1. decomposition of SiBrN(CH₃)₂* into N(CH₃)₂* + SiBr* on the Si-terminated (021) facet of TiSi₂ in the C49 structure (cell axes a < c < b): r2SCAN+rVV10//rev-vdW-DF2 (remark: the same calculation in rev-vdW-DF2 missed its lab check) transition-state energy relative to the adsorbed reactant 0.33 eV
2. corundum (alumina), substitutional Si on the Al site adjacent to substitutional La on the Al site, charge 0, spin 1/2, about C1 symmetry, nucleus: O with 1 Si at 1.71 Å, 2 Al at 1.83 to 1.93 Å and 1 La at 2.55 Å, 1.71 Å from the atom with the most spin: PBEsol on HSE06 geometries (remark: this charge is never the stable one; the sign means little, as η is near 1) electric quadrupole interaction constant eQV_zz/h of O-17 -3.40 MHz
3. a-Ti₃₆Si₅₄N₁₀, melt-quenched, atoms at rest: r2SCAN + Kubo-Greenwood on PBEsol geometries (remark: this method missed its lab check on glasses; glasses richer in Si come out far too low; quenched so fast that a real film may be bonded otherwise; a learned potential made the glass) zero-temperature resistivity 184 micro-ohm cm
4. dissociation of adsorbed Si₃H₈ into adsorbed SiH₃SiH₂ and SiH₃ on Si-terminated TaSi₂(101̄2) with 7.9 preadsorbed Br atoms per nm², 1.53 nm² cell: RPBE//rev-vdW-DF2 (remark: the layer has a lower arrangement that the search missed; the surface itself rearranges; the layer rearranges into a higher form than its reference, and a lower one may exist; may include a further rebuilding of the surface; only an estimate, as no saddle converged) ETS relative to the gas-phase reactant 3.97 eV
5. post-reactive complex for WO₂Cl₂ + Al(C₂H₅)₃ → WO₂(C₂H₅)Cl + Al(C₂H₅)₂Cl (ligand exchange, gas phase), singlet: PBE0-D3(BJ)//ωB97X-D3(BJ) (remark: not checked against measurements) relative enthalpy at 298 K (vs. separated reactants) -189.7 kJ/mol
6. splitting of surface-bound Rh(CH₂CHCH₂)(CO)₂ into surface-bound Rh(CH₂CHCH)(CO)₂ and H on the Al/Rh-terminated (110) face of RhAl already carrying 5.9 CH₃ adsorbates per square nanometer, 1.01 nm² cell: harmonic transition-state theory on r2SCAN+rVV10//rev-vdW-DF2 (remark: the same calculation in rev-vdW-DF2 missed its lab check on clean surfaces' barriers; the barrier may be too high, as the path starts above the reactants' lowest state; the layer rearranges into a higher form than its reference, and a lower one may exist; may be too fast, as any rise to the separated fragments isn't counted) log10(k1/s⁻¹), forward step, T = 200 °C -7.3, log10(k1/s⁻¹), forward step, T = 300 °C -3.7, log10(k1/s⁻¹), forward step, T = 400 °C -1.2, log10 of the reactive uptake coefficient at 300 °C, excluding site blocking by the layer -0.8
7. bond scission in RuH₂(PF₃)₄* giving RuH₂(PF₃)₃* and PF₃* on the Al-terminated (100) facet of RuAl bearing 14.9 Al adatoms per nm², 1.61 nm² cell: RPBE//rev-vdW-DF2 (remark: the layer is metastable; the clean surface's value is doubtful) ETS(covered) − ETS(clean), both relative to the gas phase 0.43 eV
8. reactant complex of the gas-phase abstraction MoHCp(CO)3 + NH2 → MoCp(CO)3 + NH3, doublet: PW6B95-D3(BJ)//ωB97X-D3(BJ) (remark: not checked against measurements) relative enthalpy at 298 K (vs. separated reactants) -12.4 kJ/mol
9. amorphous Ga₂O₃, O atom (bonded to 3 Ga; 3.60 Å from the defect) at interstitial H (charge -1; as H on metal; nearest metals Ga at 1.6 Å, Ga at 2.0 Å, Ga at 2.7 Å, Ga at 2.9 Å and Ga at 2.9 Å): LAK on r2SCAN geometries (remark: such values missed their lab check; a learned potential made the glass; usually not the lowest form at this charge) oxygen-17 quadrupolar coupling C_Q 4.89 MHz
10. H₃PO₄-assisted hydrolysis of the Si–N bond in the silicon nitride cluster model Si(NH₂)(OH)₂-NHSiH₃ in aqueous solution, 3 further explicit waters, etchant at 1 mol/L, associative path: r2SCAN-D4/SMD//B3LYP-D4 (remark: this method missed its lab check; the change with temperature is unreliable; another of the molecules may react from a side branch more easily; ωB97M-V's Si-N barriers are far below those from measured etch rates) per-bond log10 TST rate (rate in s⁻¹) for 1 M etchant at T = 80 °C 7.9, per-bond log10 TST rate (rate in s⁻¹) for 1 M etchant at T = 160 °C 8.5
11. an extra Sn atom in amorphous ZrO2, charge +4, Fermi level at mid-gap, mean over cells' lowest sites: PBEsol on r2SCAN geometries (remark: not checked against measurements; a learned potential made the glass) formation energy in the Sn-rich limit (bulk Sn reference) -0.23 eV, solution energy relative to a free Sn atom -3.79 eV
12. clean rutile GeO₂(110), ordered monolayer of the carboxylic acid C13H26O2 (R-COOH → RCOO* + H*, R = dodecyl, H* on a surface anion), 4.2 molecules per nm², 3 per cell: r2SCAN+rVV10 on rev-vdW-DF2 geometries (remark: this kind of calculation missed its lab check; sensitive to the slab's thickness; such changes were mostly too negative; protons moved, so the layer isn't quite the equation's product) work function shift relative to the uncoated surface, from the vacuum potential step in the absence of band bending -2.56 eV
13. gallium zinc oxide (amorphous, 2 Ga per 1 Zn), Ga atom (bonded to 4 O; 3.74 Å from the defect) at an O vacancy with one H 2.3 Å away (charge -1; as H on metal; the missing O was bonded to 2 Ga and 1 Zn; the metals nearest to the vacant site are Zn at 1.2 Å, Ga at 1.7 Å, Ga at 2.5 Å, Ga at 3.0 Å and Ga at 3.1 Å): HSE06 on r2SCAN geometries (remark: such values missed their lab check; a learned potential made the glass; metals trap two of the electrons) ⁷¹Ga quadrupolar coupling constant C_Q -7.1 MHz
14. decomposition of CH₃CH₂I* into CH₂CH₂I* and H* over Ir(111) with MeCp preadsorbed at 1.9 × 10¹⁴ cm⁻², 1.61 nm² cell: harmonic transition-state theory on RPBE//rev-vdW-DF2 (remark: further bonds break past the saddle) log10(k_rev/s⁻¹) at 300 °C, per site at unit coverages 11.8
15. aqueous cleavage of the Si-O bond of Si(OH)3-OGe(OH)3 (a cluster model of SiGe's oxide) by HO2⁻ (keeping its O-O bond), 3 further explicit waters, etchant at 1 mol/L, associative path: r2SCAN-D4/SMD//B3LYP-D4 (remark: this method missed its lab check; the change with temperature is unreliable) per-bond log10 TST rate (rate in s⁻¹) for 1 M etchant at T = 80 °C 4.6
16. SrZrO₃ (perovskite, 8 f.u. cell, 1 Ta in place of Zr, 1 N in place of O), lowest arrangement found, stress-free, space group P1, pseudocubic axes a ≤ b ≤ c: r2SCAN+rVV10 (remark: not checked against measurements) cell parameter a 4.076 angstrom, cell parameter along the b axis 4.083 angstrom, unit-cell edge length c 4.115 angstrom, formula-unit volume 68.49 Å³, average M–X–M angle between connected octahedra 156.9 deg, maximum deviation of the cell angles from 90° 0.3 deg
17. bulk AlN (P63mc) in which oxygen occupies 2.78% of the nitrogen positions (impurity density 1.3×10²¹ cm⁻³), periodic array of neutral dopants, at the undoped r2SCAN lattice, no spin-orbit coupling: TASK on r2SCAN geometries (remark: not checked against measurements; the sampled k-points may miss some valleys) EF − EC (undoped host with the same number of electrons in jellium) 0.826 eV
18. C on Si's site near the interface of SiO2 on the polar faces of 4H-SiC, 2.3 Å into the amorphous SiO2 from interface 2, the C face, (000-1), of 4H-SiC against SiO2, at a site bonded to 4 O, Fermi level at the VBM of 4H-SiC, against graphite and Si: DFT-r2SCAN (remark: one site in one model; not checked against measurements) E_form(q = +1) 8.00 eV
19. the aqueous cleavage of the Si-Si bond of SiH2(SiH3)-SiH3 (a cluster model of silicon) by water, 2 further explicit waters, in pure water, an alternative to the lowest path found, direct path with no adduct: LC-ωPBE-D3(BJ)/SMD//B3LYP-D4 (remark: this method missed its lab check; rough, as a constrained structure stands in for a saddle) overall free-energy barrier ΔG‡ (25 °C, largest climb from the reactants or any earlier minimum) 178.2 kJ/mol
20. trinickel aluminide [Pm3̄m, no. 221], random vacancies on the Ni sublattice, 2.9 per 100 lattice sites, or 4% of the Ni sites, begun with parallel moments: DFT-PBEsol mass per unit volume 7.56 g/cm^3, volumetric strain with respect to the ideal crystal with an equal number of sites (error bar of at least 0.5 percentage points) -0.7 %
21. wurtzite zinc oxide, substitutional Sb on the Zn site, net spin 0 μB at charge +3 and 1 μB at charge +2, in a metastable form at charge +2: DFT-r2SCAN (remark: one charge is never the lowest (negative U); such barriers missed their lab check, and real ones can be far lower) classical barrier to hole trapping by the defect in charge state +2, from configuration-coordinate curves 0.00 eV
22. the aqueous equilibrium [Ir(H2O)6]³⁺ + C2H8N2 ⇌ [Ir(C2H8N2)(H2O)4]³⁺ + 2 H2O, ligand, in any protonation state: ethylenediamine: PBE0-D3(BJ)/SMD//B3LYP-D4 with no outer waters (remark: the same calculation in ωB97M-V/SMD missed its lab check; the method's mean absolute error on like measurements is 10.0 log units) log K for binding at 25 °C 36.7
23. gas-phase conversion of RuCl₂(CO)₃ to Ru(HCOO)Cl(CO)₃ via protonolysis by HCOOH with release of HCl: PW6B95-D3(BJ)//ωB97X-D3(BJ) (remark: the same calculation in ωB97M-V missed its lab check on transition metals' reaction enthalpies) ΔH_rxn at 298 K -37.6 kJ/mol
24. amorphous In-Ga oxide (In:Ga = 1:1), O atom (bonded to 2 In and 2 Ga; to 1 In and 2 Ga without the defect; 3.94 Å from the defect) at an O vacancy (charge +2; the missing O was bonded to 1 In and 2 Ga; nearest metals In at 2.2 Å, Ga at 2.4 Å, Ga at 2.8 Å, In at 2.9 Å and In at 3.4 Å): DFT-r2SCAN (remark: such values missed their lab check; a learned potential made the glass; includes a lasting rearrangement of the glass; the sign means little, as η is near 1) oxygen-17 quadrupolar coupling C_Q -2.14 MHz, quadrupole asymmetry parameter η 0.91
25. VAl3 [I4/mmm], D022 structure, in shear on (001) along [010], other stresses relaxed: RPBE (remark: the same calculation in r2SCAN missed its lab check; in r2SCAN an instability sets in before the peak) ideal shear strength (first maximum of the true stress) 15.9 GPa
26. zinc-blende indium phosphide, P-on-In antisite adjacent to substitutional O on the P site, charge +3, C3v symmetry, further mode above the host's phonon bands: the highest of 3, largest on a P with 4 In as neighbours: DFT-r2SCAN harmonic frequency 357 1/cm
27. indium gallium oxide (amorphous, 1 In per 2 Ga), O atom (bonded to 1 In and 2 Ga; 2.92 Å from the defect) at an O vacancy holding two H (charge 0; as two H on metals; the missing O was bonded to 1 In and 2 Ga; nearest metals Ga at 2.0 Å, Ga at 2.2 Å, In at 2.3 Å, Ga at 2.8 Å and Ga at 3.5 Å): HSE06 on r2SCAN geometries (remark: such values missed their lab check; a learned potential made the glass) oxygen-17 quadrupolar coupling C_Q 5.79 MHz
28. H-terminated Si(001)-(2×1) under −3.0% biaxial strain, neutral N atom on Si's site, 2.22 nm² cell: r2SCAN+rVV10 (remark: this method missed its lab check; includes a rearrangement of the surface; the dopant has lost some of that site's bonds) segregation energy from the ninth atomic layer to the second atomic layer, negative if favorable -0.68 eV
29. 2H-aluminum nitride, substitutional Y on the Al site adjacent to substitutional Y on the Al site, charge -1, spin 1/2, about Cs symmetry, nucleus: N with 4 Al at 1.87 to 1.94 Å, 3.64 Å from the atom with the most spin: r2SCAN on HSE06 geometries (remark: the sign means little, as η is near 1) CQ(¹⁴N) 0.16 MHz
30. gas-phase protolysis Ti(N(CH3)2)2Cl2 + HCOOH → Ti(N(CH3)2)2(HCOO)Cl + HCl: PW6B95-D3(BJ)//ωB97X-D3(BJ) (remark: the same calculation in ωB97M-V missed its lab check on activation energies; the saddle lies below the separated products; a lower saddle may exist) activation enthalpy at 298 K relative to the separated reactants on the singlet surface 2.9 kJ/mol
31. zinc-blende gallium phosphide, P vacancy adjacent to substitutional Mg on the Ga site, in its lowest form at each charge: DD-r2SCAN (remark: not checked against measurements) relaxation volume at charge -1, Fermi level at the top of the valence band -11.7 Å³, Ω_rel for q = -1 with EF at the conduction-band minimum -8.8 Å³, minimum dE_f/dε over defect orientations for biaxial tensile strain in the (001) plane, q = -1, EF at the VBM 40 meV/%, upper bound over defect orientations of the formation energy change per unit tensile biaxial strain in the (001) plane, charge -1, Fermi level at VBM 148 meV/%, strain sensitivity of the defect formation energy under [110] uniaxial tensile stress, signed minimum over orientations (q = -1, Fermi level at VBM) -11 meV/%, upper limit over orientations of the formation energy vs. tensile strain slope, uniaxial stress along [110], charge -1, Fermi energy at the valence band edge 94 meV/%
32. bilayer of GaSe-type GaInS2 (S-In-Ga-S from the bottom) on SnSe2 in AbC BccB stacking, sites lettered from the bottom, anions in capitals, strained to a common lattice: r2SCAN+rVV10 (remark: not checked against measurements) valence band edge position EV relative to E_vac above the slab (at 0.24 of the path from Γ to M) -5.868 eV, fraction of the VBM state localized on layer 1 from the bottom 100 %, fraction of the VBM state localized on layer 2 from the bottom 0.00 %, conduction band minimum at M relative to the top vacuum level -4.857 eV, wavefunction weight on layer 1 from the bottom at the conduction band edge Ec 98 %, wavefunction weight on layer 2 from the bottom at the conduction band edge Ec 2 %